We ran DFT (PBEsol) on V(O)⁰ (next to 3 In and 1 Mg) in ordered Mg₀.₅Cd₀.₅In₂O₄ in F4̄3m (28-atom host supercell, chemical potentials taken from the elemental phases) and found that its defect formation energy is 4.29 eV.

When V(O)⁰ in L-antimony(III) oxide fluoride (24-atom host supercell, chemical potentials taken from the elemental phases) is calculated with r2SCAN+D3(BJ), the defect formation energy is 4.35 eV.

We ran PBEsol+D3 on a neutral Li interstitial in α-quartz SiO2 in P3121 (27-atom cell, Si-rich) (remark: doubtful: it includes the strain energy of another functional's geometry) and found that its defect formation energy is 1.19 eV.

When V(Hf)⁰ in ordered Hf₀.₅Zr₀.₅C in R3̄m (28-atom host supercell, chemical potentials taken from the elemental phases) is calculated with optB86b-vdW (remark: doubtful: it includes the strain energy of another functional's geometry), the defect formation energy is 9.51 eV.

When V(Li)⁰ in ordered Na₀.₅Li₀.₅NbO₃ in R3 (40-atom host supercell, chemical potentials taken from the elemental phases) is calculated with DFT (PBE), the defect formation energy is 4.77 eV.

When Oᵢ⁰ in ordered HfGe₀.₅Si₀.₅Te in P4̄m2 (24-atom host supercell, chemical potentials taken from the elemental phases) is calculated with DFT (PBEsol), the defect formation energy is -2.33 eV.

We ran PET-OMat-S (machine-learned potential) on a neutral C vacancy in Ti2AlC MAX phase in P63/mmc (32-atom cell, from the pure elements) and found that its defect formation energy is 2.95 eV.

When N(C)⁰ in Zr₂CN in P4/mmm (32-atom host supercell, chemical potentials taken from the elemental phases) is calculated with DFT (PBEsol), the defect formation energy is -1.86 eV.

We ran r2SCAN meta-GGA on a neutral vanadium interstitial in α-Sr₂VO₄ in I4/mmm (35-atom host supercell, chemical potentials taken from the elemental phases) (remark: doubtful: it includes the strain energy of another functional's geometry) and found that its defect formation energy is 3.30 eV.

When Cuᵢ⁰ in YSc₂In₂N₅ in R3̄m (30-atom host supercell, chemical potentials taken from the elemental phases) is calculated with DFT-LDA (remark: doubtful: it includes the strain energy of another functional's geometry), the defect formation energy is 4.18 eV.

We ran DFT (PBE) on Oᵢ⁰ in ordered Hf₀.₂₅Zr₀.₅Ti₀.₂₅O₂ in P4̄2m (24-atom host supercell, chemical potentials taken from the elemental phases) and found that its defect formation energy is 2.05 eV.

We ran SevenNet-0+D3(BJ) (machine-learned potential) on V(Te)⁰ in ordered CdTe₀.₂₅Se₀.₇₅ in P4̄3m (32-atom host supercell, chemical potentials taken from the elemental phases) and found that its defect formation energy is 2.29 eV.

We ran PET-MAD-S 1.6 (machine-learned potential) on V(P)⁰ in Au₂PbP₂ in Cmcm (30-atom host supercell, chemical potentials taken from the elemental phases) and found that its defect formation energy is 2.07 eV.

We ran DFT (PBEsol) on a neutral H interstitial in Ba3P4 in Cc (28-atom cell, P-rich) (remark: doubtful: it includes the strain energy of another functional's geometry) and found that its defect formation energy is 0.46 eV.

We ran MS2 on a neutral Al-on-Ga antisite (site 3 of 3) in Ga3AlO6 in Cm (30-atom cell, from the pure elements) (remark: doubtful: it includes the strain energy of another functional's geometry) and found that its defect formation energy is -2.81 eV.

We ran DFT (PBE) on a neutral Be vacancy (12-fold site) in Be12Ti in C2/m (26-atom cell, Be-rich) and found that its defect formation energy is 1.61 eV.

We ran DFT (PBE) on Mg(Sc)⁰ in NaMg₄Sc in F4̄3m (24-atom host supercell, chemical potentials taken from the elemental phases) (remark: doubtful: it includes the strain energy of another functional's geometry) and found that its defect formation energy is -0.25 eV.

We ran DFT (PBEsol) on Cdᵢ⁰ in CdMg₂O₃ in I4̄m2 (30-atom host supercell, chemical potentials taken from the elemental phases) (remark: doubtful: it includes the strain energy of another functional's geometry) and found that its defect formation energy is 3.65 eV.

When Oᵢ⁰ in Bi₃SbSTe₅ in P1 (30-atom host supercell, chemical potentials taken from the elemental phases) is calculated with SevenNet-0+D3(BJ) (machine-learned potential), the defect formation energy is -0.78 eV.

When a neutral Ge-on-Si antisite (site 9 of 9) in Si9Ge3N16 in P1 (28-atom cell, from the pure elements) is calculated with r2SCAN meta-GGA (remark: doubtful: it includes the strain energy of another functional's geometry), the defect formation energy is 2.52 eV.

We ran DFT (PBEsol) on a neutral Ge vacancy (next to 1 C) in Ge2SiC in P3m1 (32-atom cell, from the pure elements) (remark: doubtful) and found that its defect formation energy is -0.84 eV.

We ran rVV10 on a neutral Ge-on-Se antisite in Ge4S2TeSe in Pm (32-atom cell, from the pure elements) and found that its defect formation energy is 2.08 eV.

We ran DFT-LDA on V(Ga)⁰ (site 1 of 2) in GaAl₂As₃ in P3m1 (36-atom host supercell, chemical potentials taken from the elemental phases) (remark: doubtful: it includes the strain energy of another functional's geometry) and found that its defect formation energy is 3.79 eV.

When V(Hg)⁰ in stannite Cu₂HgGeS₄ in I4̄2m (+1.5% biaxial (001) strain, 32-atom supercell, elemental reference states) is calculated with r2SCAN meta-GGA (remark: doubtful: it includes the strain energy of another functional's geometry), the defect formation energy is 0.98 eV.